Relaxed structures from a DFT study of Zn on Al's site at the Al core of the 30° Shockley partial in AlAs (F-43m)

They can include metastable forms and reference structures, such as a clean host or a free molecule. Learned potentials proposed many of the starting structures, and made any amorphous part.

The defect in the dipole's cell (Al287As288Zn, charge -1), relaxed in r2SCAN:
576
Lattice="21.4726 -19.6914 0.9582 20.3661 19.6914 -0.876 0 0 16.0645" pbc="T T T"
As 12.513 9.422 -0.377
Al 14.851 10.233 -0.254
Al 28.774 10.231 -0.313
As 17.218 6.142 -0.205
As 24.19 6.129 -0.175
Al 26.511 6.935 -0.23
Al 19.545 6.951 -0.172
As 19.515 9.409 -0.186
As 26.468 9.397 -0.234
Al 21.838 10.221 -0.181
As 14.877 12.695 -0.228
Al 17.21 13.512 -0.153
Al 24.151 13.496 -0.176
Al 17.287 3.688 -0.139
Al 24.262 3.669 -0.119
As 21.836 12.681 -0.146
As 17.275 15.971 -0.064
As 24.171 15.957 -0.1
Al 15.238 0.417 0.038
Al 22.069 0.4 0.028
Al 19.607 16.807 -0.041
As 12.993 -0.46 0.126
Al 26.904 -2.861 0.223
Al 13.014 -2.925 0.281
As 29.341 -6.949 0.383
As 31.691 -3.593 0.37
Al 10.743 -6.311 0.466
Al 31.67 -6.073 0.473
As 10.778 -3.897 0.471
As 8.4 -7.014 0.594
Al 6.102 -2.9 0.711
Al 34.047 -2.811 0.827
As 6.151 -0.426 0.85
Al 3.911 0.445 0.957
As 41.281 -0.422 1.064
Al 38.977 0.412 1.127
As 34.209 -0.374 1.224
As 4.237 2.889 1.207
Al 6.596 3.69 1.272
As 6.654 6.15 1.373
Al 34.508 3.733 1.483
As 34.577 6.191 1.506
As 32.221 3.015 1.62
Al 8.999 6.941 1.554
Al 29.971 7.003 1.631
Al 11.346 10.272 1.609
As 11.44 2.821 1.665
As 13.707 6.142 1.708
As 29.934 9.456 1.682
As 9.598 -0.614 1.757
Al 13.764 3.683 1.784
Al 27.729 3.664 1.806
As 20.709 6.133 1.843
As 27.672 6.136 1.77
Al 23.031 6.943 1.832
Al 16.041 6.956 1.79
As 16.023 9.415 1.767
As 22.995 9.403 1.822
Al 18.353 10.229 1.82
Al 25.313 10.212 1.781
As 25.3 12.672 1.815
As 30.082 -0.422 1.914
As 18.456 2.862 1.892
As 25.413 2.858 1.901
Al 20.778 3.675 1.903
As 18.366 12.689 1.856
Al 20.689 13.509 1.873
Al 23.059 16.803 1.936
As 23.254 -0.423 2.038
Al 25.564 0.404 2.001
As 20.741 15.97 1.959
As 16.303 -0.414 2.101
Al 11.786 0.406 2.054
Al 18.608 0.409 2.054
As 18.76 -16.816 2.206
Al 21.071 -15.987 2.169
As 21.142 -13.526 2.247
As 21.078 -3.693 2.18
Al 16.437 -2.872 2.21
Al 23.396 -2.875 2.182
Al 16.512 -12.698 2.307
Al 23.463 -12.707 2.255
As 16.529 -10.238 2.332
As 23.49 -10.246 2.283
Al 18.839 -9.425 2.286
Al 25.817 -9.429 2.325
As 18.821 -6.965 2.269
As 25.811 -6.97 2.296
Al 21.136 -6.15 2.25
As 14.138 -3.706 2.309
As 28.098 -3.688 2.27
Al 30.42 -2.815 2.304
Al 32.212 0.693 2.306
Al 14.178 -6.168 2.351
Al 28.139 -6.142 2.366
Al 9.564 -3.016 2.397
As 30.496 -10.274 2.468
Al 11.891 -9.457 2.462
As 11.879 -7.004 2.498
As 32.839 -6.942 2.513
Al 7.241 -6.208 2.613
Al 35.184 -6.154 2.728
As 7.254 -3.754 2.669
Al 7.501 0.417 2.737
As 35.24 -3.697 2.815
Al 37.593 -2.882 2.91
As 2.845 -0.423 2.974
Al 0.552 0.42 3.032
As 37.819 -0.429 3.113
Al 35.514 0.38 3.211
As 7.819 2.827 3.265
As 35.673 2.858 3.443
Al 33.425 6.984 3.533
Al 10.188 3.596 3.606
As 10.181 6.079 3.591
As 12.513 9.42 3.641
Al 31.168 3.809 3.653
As 31.097 6.25 3.655
Al 12.511 6.945 3.694
Al 28.78 10.245 3.7
As 14.942 2.858 3.832
As 28.893 2.864 3.822
As 17.212 6.134 3.813
As 24.194 6.134 3.839
Al 19.541 6.948 3.845
Al 26.512 6.949 3.774
As 19.517 9.408 3.83
As 26.472 9.411 3.781
Al 14.849 10.237 3.763
Al 21.84 10.224 3.834
As 14.869 12.7 3.791
Al 24.165 13.506 3.839
As 21.943 2.857 3.922
Al 17.277 3.676 3.882
Al 24.255 3.674 3.895
As 21.847 12.687 3.869
Al 17.203 13.513 3.866
As 24.219 15.974 3.914
As 26.691 -0.419 4.045
Al 22.094 0.402 4.034
Al 29 0.39 3.959
As 17.259 15.972 3.96
Al 19.589 16.804 3.978
As 19.793 -0.42 4.054
Al 15.083 0.41 4.077
As 22.224 -16.81 4.17
Al 17.6 -15.997 4.232
Al 24.552 -15.981 4.18
As 17.605 -3.697 4.214
As 24.575 -3.696 4.213
Al 19.912 -2.875 4.18
Al 26.899 -2.863 4.245
As 12.746 -0.427 4.191
As 17.667 -13.53 4.299
As 24.627 -13.521 4.266
Al 19.978 -12.708 4.262
Al 26.959 -12.705 4.33
As 20 -10.245 4.291
As 26.996 -10.24 4.347
Al 22.319 -9.427 4.287
As 15.352 -6.977 4.343
As 22.305 -6.967 4.267
Al 17.659 -6.155 4.278
Al 24.63 -6.152 4.29
Al 12.956 -2.883 4.302
As 13.066 -10.259 4.44
Al 15.369 -9.435 4.351
As 29.345 -6.944 4.398
As 31.706 -3.584 4.381
Al 29.331 -9.419 4.452
Al 10.688 -6.151 4.489
Al 31.676 -6.069 4.487
As 10.644 -3.657 4.502
As 8.392 -6.99 4.611
Al 6.174 -2.899 4.722
Al 34.085 -2.845 4.829
As 6.438 -0.431 4.817
Al 4.096 0.414 4.943
Al 32.281 0.66 4.891
As 41.217 -0.423 5.093
Al 38.919 0.414 5.162
As 4.268 2.872 5.213
As 34.429 -0.443 5.258
Al 6.614 3.68 5.271
As 6.663 6.144 5.377
Al 34.564 3.745 5.472
As 34.589 6.198 5.528
Al 9.004 6.94 5.563
Al 11.347 10.273 5.624
As 11.395 2.791 5.706
As 32.278 2.992 5.657
As 13.694 6.123 5.729
Al 29.954 7.007 5.68
As 29.934 9.456 5.696
Al 13.739 3.657 5.809
Al 27.722 3.68 5.812
As 27.659 6.144 5.783
Al 16.032 6.946 5.806
Al 23.031 6.943 5.846
As 16.019 9.408 5.78
As 22.992 9.401 5.839
Al 18.35 10.225 5.834
Al 25.31 10.209 5.799
As 25.294 12.667 5.836
As 18.461 2.861 5.906
As 25.413 2.86 5.908
Al 20.78 3.675 5.92
As 20.71 6.132 5.858
As 18.367 12.685 5.868
Al 20.691 13.508 5.884
Al 23.065 16.808 5.937
As 30.273 -0.364 5.966
Al 18.622 0.408 6.037
Al 25.531 0.403 6.033
As 20.747 15.969 5.964
As 16.324 -0.422 6.054
As 23.231 -0.424 6.066
As 18.751 -16.815 6.226
Al 21.065 -15.985 6.188
As 21.075 -3.693 6.203
Al 16.437 -2.878 6.209
Al 23.392 -2.876 6.202
As 21.138 -13.524 6.263
Al 16.526 -12.693 6.323
Al 23.459 -12.698 6.272
As 23.491 -10.238 6.299
Al 18.841 -9.423 6.305
Al 25.819 -9.421 6.344
As 18.819 -6.964 6.291
As 25.819 -6.959 6.313
Al 21.135 -6.15 6.27
As 14.139 -3.716 6.286
As 28.122 -3.666 6.283
Al 30.451 -2.789 6.319
Al 11.656 0.391 6.273
As 16.53 -10.235 6.354
Al 11.892 -9.463 6.446
As 11.881 -7.012 6.444
Al 14.182 -6.175 6.35
Al 28.15 -6.128 6.382
As 30.497 -10.275 6.482
As 32.837 -6.942 6.53
Al 7.235 -6.218 6.643
Al 9.536 -3.012 6.634
As 7.23 -3.77 6.724
Al 35.18 -6.154 6.754
As 35.229 -3.695 6.856
Al 37.579 -2.876 6.938
As 2.874 -0.415 6.919
Al 0.574 0.42 7
Al 7.368 0.442 6.96
As 37.775 -0.419 7.172
As 9.539 -0.605 7.257
Al 35.471 0.434 7.3
As 7.78 2.862 7.303
As 35.667 2.892 7.47
Al 10.165 3.613 7.636
As 10.173 6.092 7.609
Al 33.423 6.995 7.555
Al 31.127 3.751 7.665
As 31.108 6.207 7.668
Al 12.508 6.948 7.71
As 12.513 9.422 7.656
Al 28.771 10.229 7.719
As 14.964 2.86 7.844
As 28.853 2.884 7.833
As 17.217 6.142 7.827
Al 26.505 6.939 7.802
As 19.514 9.409 7.846
As 26.465 9.399 7.798
Al 14.852 10.232 7.779
As 14.878 12.694 7.804
Al 29.028 0.435 7.917
As 21.946 2.855 7.94
Al 17.285 3.687 7.894
Al 24.262 3.672 7.915
As 24.188 6.13 7.857
Al 19.544 6.952 7.86
Al 21.837 10.222 7.851
As 21.835 12.682 7.887
Al 17.211 13.511 7.879
Al 24.149 13.497 7.856
As 24.171 15.957 7.933
As 26.724 -0.411 8.034
As 17.276 15.97 7.968
Al 19.608 16.806 7.991
As 19.758 -0.416 8.079
Al 15.237 0.417 8.07
Al 22.07 0.399 8.061
As 22.234 -16.811 8.178
Al 24.561 -15.983 8.184
As 17.588 -3.691 8.232
As 24.583 -3.69 8.227
Al 19.9 -2.872 8.197
As 12.992 -0.46 8.158
Al 17.607 -15.99 8.253
As 17.669 -13.526 8.319
As 24.63 -13.523 8.273
Al 19.981 -12.705 8.281
Al 26.964 -12.715 8.339
As 20.003 -10.244 8.308
Al 22.322 -9.425 8.305
As 22.31 -6.965 8.283
Al 17.648 -6.151 8.296
Al 24.634 -6.147 8.306
Al 13.014 -2.926 8.313
Al 26.909 -2.858 8.256
As 26.996 -10.248 8.36
Al 15.36 -9.43 8.37
As 15.336 -6.969 8.362
As 29.342 -6.949 8.415
As 31.693 -3.595 8.403
As 13.046 -10.236 8.458
Al 29.33 -9.423 8.466
Al 10.743 -6.313 8.498
Al 31.671 -6.076 8.506
As 10.777 -3.898 8.503
As 8.4 -7.016 8.626
Al 6.101 -2.899 8.743
Al 34.049 -2.816 8.857
As 6.151 -0.425 8.883
Al 3.911 0.446 8.99
As 41.284 -0.423 9.096
Al 38.982 0.411 9.161
As 4.237 2.889 9.24
As 34.218 -0.377 9.251
Al 6.596 3.69 9.305
As 6.654 6.15 9.406
Al 34.543 3.741 9.507
As 34.582 6.194 9.546
Al 8.999 6.94 9.586
Al 11.347 10.271 9.641
As 11.439 2.821 9.697
As 32.237 3.016 9.663
As 13.707 6.142 9.741
Al 29.961 6.997 9.698
As 29.937 9.449 9.709
As 9.597 -0.614 9.789
Al 13.763 3.683 9.816
As 27.664 6.14 9.805
Al 16.04 6.956 9.823
As 16.023 9.416 9.799
Al 25.311 10.213 9.816
As 25.299 12.673 9.847
As 18.455 2.861 9.923
As 25.422 2.859 9.928
Al 20.776 3.675 9.935
Al 27.733 3.676 9.871
As 20.708 6.133 9.875
Al 23.029 6.944 9.866
As 22.993 9.404 9.855
Al 18.352 10.229 9.853
As 18.365 12.689 9.889
Al 20.689 13.509 9.906
As 30.077 -0.428 9.953
Al 25.565 0.403 10.041
As 20.741 15.97 9.992
Al 23.059 16.804 9.969
As 16.303 -0.415 10.133
As 23.255 -0.421 10.071
Al 11.786 0.406 10.086
Al 18.608 0.409 10.086
As 18.766 -16.817 10.237
Al 21.076 -15.987 10.2
As 21.079 -3.692 10.213
Al 16.436 -2.873 10.242
Al 23.397 -2.874 10.216
As 21.143 -13.526 10.279
Al 16.521 -12.696 10.341
Al 23.464 -12.706 10.288
As 23.49 -10.245 10.315
Al 18.84 -9.424 10.319
As 18.821 -6.965 10.301
As 25.811 -6.969 10.329
Al 21.137 -6.149 10.283
As 14.138 -3.708 10.341
As 28.098 -3.687 10.304
Al 30.422 -2.824 10.34
Al 32.217 0.663 10.333
As 16.528 -10.237 10.366
Al 25.817 -9.428 10.358
Al 14.178 -6.17 10.384
Al 28.14 -6.142 10.399
Al 9.564 -3.016 10.429
As 30.496 -10.274 10.5
Al 11.893 -9.459 10.499
As 11.878 -7.006 10.529
As 32.84 -6.943 10.546
Al 7.239 -6.206 10.644
As 7.253 -3.753 10.7
Al 35.185 -6.155 10.76
As 35.241 -3.697 10.847
Al 7.501 0.417 10.769
Al 37.594 -2.883 10.942
As 2.844 -0.422 11.007
As 37.822 -0.43 11.144
Al 0.551 0.42 11.066
Al 35.516 0.377 11.244
As 7.819 2.827 11.298
As 35.675 2.855 11.471
Al 10.188 3.596 11.638
As 10.181 6.079 11.623
Al 33.426 6.984 11.581
Al 31.171 3.808 11.729
As 31.099 6.249 11.702
Al 12.511 6.945 11.727
As 12.513 9.42 11.673
Al 28.78 10.245 11.732
As 17.212 6.134 11.845
Al 26.512 6.949 11.823
As 26.472 9.411 11.812
Al 14.849 10.237 11.796
As 14.869 12.701 11.824
As 14.942 2.858 11.864
As 21.944 2.857 11.95
As 28.895 2.864 11.867
Al 17.277 3.676 11.914
Al 24.256 3.674 11.928
As 24.194 6.134 11.871
Al 19.541 6.948 11.878
As 19.516 9.408 11.862
Al 21.84 10.224 11.868
As 21.847 12.687 11.902
Al 17.202 13.513 11.899
Al 24.165 13.507 11.872
As 24.218 15.974 11.946
Al 29.002 0.391 12.005
As 17.258 15.972 11.994
Al 19.588 16.805 12.011
As 19.793 -0.42 12.086
As 26.693 -0.418 12.082
Al 15.083 0.41 12.109
Al 22.094 0.403 12.068
As 22.223 -16.81 12.205
Al 24.551 -15.981 12.213
As 17.606 -3.697 12.246
As 24.575 -3.695 12.246
Al 19.913 -2.875 12.212
As 12.746 -0.427 12.223
Al 17.601 -15.997 12.259
As 17.666 -13.53 12.334
As 24.626 -13.521 12.299
Al 19.977 -12.708 12.295
As 20 -10.245 12.324
Al 22.319 -9.427 12.319
As 22.305 -6.967 12.299
Al 17.659 -6.155 12.311
Al 24.63 -6.151 12.323
Al 12.956 -2.883 12.334
Al 26.9 -2.862 12.281
Al 26.959 -12.705 12.362
As 26.995 -10.24 12.379
Al 15.369 -9.434 12.387
As 15.352 -6.977 12.375
As 29.345 -6.945 12.431
As 31.706 -3.585 12.415
As 13.066 -10.258 12.476
Al 29.331 -9.419 12.484
Al 10.688 -6.151 12.522
Al 31.675 -6.07 12.52
As 10.644 -3.657 12.533
As 8.392 -6.99 12.639
Al 6.174 -2.898 12.755
As 6.438 -0.431 12.849
Al 34.086 -2.843 12.861
Al 32.295 0.694 12.918
Al 4.096 0.414 12.976
As 41.214 -0.422 13.126
Al 38.915 0.415 13.198
As 4.268 2.872 13.246
As 34.427 -0.443 13.287
Al 6.613 3.68 13.304
As 6.663 6.144 13.41
Al 34.541 3.737 13.498
As 34.587 6.195 13.57
Al 9.004 6.94 13.595
As 11.395 2.791 13.738
As 32.279 2.993 13.701
Al 29.966 7.012 13.746
As 29.932 9.464 13.724
Al 11.346 10.274 13.656
Al 13.74 3.657 13.842
As 13.695 6.123 13.761
As 27.666 6.139 13.818
Al 16.032 6.946 13.838
As 16.019 9.408 13.813
Al 25.312 10.208 13.833
As 18.462 2.862 13.937
As 25.408 2.86 13.935
Al 27.727 3.67 13.879
As 20.711 6.132 13.89
Al 23.033 6.941 13.881
As 22.994 9.401 13.871
Al 18.35 10.225 13.867
As 18.367 12.685 13.901
As 25.295 12.666 13.868
Al 20.691 13.508 13.917
As 30.287 -0.352 13.999
Al 20.782 3.675 13.951
As 20.746 15.97 13.997
Al 23.065 16.808 13.969
As 16.324 -0.421 14.086
As 23.231 -0.425 14.098
Al 18.623 0.408 14.069
Al 25.532 0.405 14.072
Al 21.059 -15.986 14.22
As 21.075 -3.694 14.235
Al 16.438 -2.877 14.241
Al 23.392 -2.876 14.235
As 18.744 -16.815 14.259
As 21.137 -13.524 14.296
Al 23.457 -12.699 14.305
As 23.491 -10.239 14.331
Al 18.84 -9.423 14.338
As 18.819 -6.964 14.323
As 25.82 -6.96 14.345
Al 21.135 -6.15 14.302
As 14.14 -3.714 14.318
As 28.124 -3.665 14.317
Al 30.451 -2.777 14.35
Al 11.656 0.391 14.305
Al 16.518 -12.694 14.358
As 16.531 -10.235 14.387
Al 25.819 -9.421 14.376
Al 14.183 -6.173 14.383
Al 28.151 -6.126 14.414
As 30.497 -10.275 14.514
Al 11.891 -9.46 14.485
As 11.882 -7.009 14.475
As 32.836 -6.941 14.563
Al 7.236 -6.22 14.674
Al 9.536 -3.012 14.667
Al 35.179 -6.152 14.787
As 7.231 -3.771 14.755
As 35.226 -3.694 14.89
Al 37.576 -2.873 14.97
As 2.872 -0.415 14.951
Al 0.572 0.42 15.033
Al 7.368 0.442 14.992
As 37.766 -0.417 15.205
As 9.54 -0.605 15.289
Al 35.46 0.444 15.335
As 7.78 2.862 15.335
As 35.654 2.898 15.505
As 10.173 6.092 15.642
Al 33.394 7 15.589
Al 10.165 3.613 15.668
Zn 31.107 3.762 15.69
As 31.112 6.206 15.702
Al 12.508 6.948 15.743
Al 29.022 0.464 15.944
As 14.965 2.861 15.877
As 28.854 2.884 15.87
As 21.944 2.855 15.971
As 19.758 -0.416 16.111
As 26.726 -0.42 16.066
As 22.23 -16.811 16.21
Al 24.558 -15.983 16.216
Al 19.9 -2.871 16.229
Al 17.592 -15.992 16.288
As 24.629 -13.523 16.305
Al 19.977 -12.707 16.314
As 20.002 -10.245 16.34
Al 22.32 -9.427 16.337
As 22.309 -6.968 16.315
Al 24.632 -6.15 16.338
Al 17.65 -6.148 16.329
As 17.589 -3.688 16.264
As 24.58 -3.695 16.259
As 17.667 -13.527 16.352
Al 26.964 -12.715 16.372
As 26.996 -10.248 16.393
Al 15.361 -9.423 16.402
As 15.339 -6.963 16.395
As 13.054 -10.227 16.491
Al 29.329 -9.423 16.498
